Computed values

| Crystal | Symmetry | System | Method | Minimum K–As interatomic distance in charge state +1 [Å] | off-center displacement of K (charge state +1) [Å] | Minimum K–As interatomic distance in charge state 0 [Å] | off-center displacement of K (charge state 0) [Å] | Minimum K–As interatomic distance in charge state -1 [Å] | off-center displacement of K (charge state -1) [Å] |
|---|---|---|---|---|---|---|---|---|---|
| ordered In0.25Al0.75As | P-43m | substitutional potassium impurity at the indium site, chemically ordered alloy | HSE06 | 2.93 | 0.70 | 2.88 | 0.71 | 2.82 | 0.56 |